compound & space group & theory & result \\
\hline
Sr4Ga3Sn & Pmm2 & r2SCAN meta-GGA & NN Ga–Ga separation 2.60 Å; minimum gallium–tin bond distance d_min 2.80 Å; minimum strontium–gallium bond distance d_min 3.34 Å; minimum strontium–tin bond distance d_min 3.41 Å \\
Ag2PdPt3S8 & P2/m & r2SCAN meta-GGA & minimum platinum–sulfur bond distance d_min 2.33 Å; minimum palladium–sulfur bond distance d_min 2.40 Å; minimum silver–sulfur bond distance d_min 2.50 Å \\
NbFeNi₁₄ & P4/mmm & r2SCAN meta-GGA & NN Ni–Ni separation 2.45 Å; minimum iron–nickel bond distance d_min 2.50 Å; minimum niobium–nickel bond distance d_min 2.50 Å \\
LiAu(IO3)4 & P-1 & r²SCAN+rVV10 & minimum iodine–oxygen bond distance d_min 1.77 Å; minimum gold–oxygen bond distance d_min 2.00 Å; minimum lithium–oxygen bond distance d_min 2.01 Å \\
NaLi₄F₆ & Cmcm & r2SCAN meta-GGA & minimum lithium–fluorine bond distance d_min 1.91 Å; minimum sodium–fluorine bond distance d_min 2.24 Å \\
Rb2KHg2F7 & I4/mmm & r2SCAN meta-GGA & minimum mercury–fluorine bond distance d_min 2.24 Å; minimum rubidium–fluorine bond distance d_min 2.70 Å; minimum potassium–fluorine bond distance d_min 3.11 Å \\
Tl₂AgNpBr₈ & P2/m & r²SCAN+rVV10 & minimum silver–bromine bond distance d_min 2.60 Å; minimum neptunium–bromine bond distance d_min 2.75 Å; minimum thallium–bromine bond distance d_min 3.06 Å \\
RbKSeO3 & P-3m1 & r2SCAN meta-GGA & minimum selenium–oxygen bond distance d_min 1.70 Å; minimum potassium–oxygen bond distance d_min 2.64 Å; minimum rubidium–oxygen bond distance d_min 3.16 Å \\
ScTiCu₄Ga₂ & P4/mmm & r2SCAN meta-GGA & minimum copper–gallium bond distance d_min 2.58 Å; minimum titanium–copper bond distance d_min 2.58 Å; minimum scandium–copper bond distance d_min 2.66 Å \\
BaAg2GeSe2S2 & C2 & r²SCAN+rVV10 & minimum germanium–sulfur bond distance d_min 2.22 Å; minimum germanium–selenium bond distance d_min 2.36 Å; minimum silver–sulfur bond distance d_min 2.49 Å; minimum barium–sulfur bond distance d_min 3.30 Å \\
K4NpS5 & I4/m & r²SCAN+rVV10 & minimum neptunium–sulfur bond distance d_min 2.50 Å; minimum potassium–sulfur bond distance d_min 3.00 Å \\
IrSe₂F & R3m & r²SCAN+rVV10 & minimum selenium–fluorine bond distance d_min 1.80 Å; minimum iridium–selenium bond distance d_min 2.40 Å \\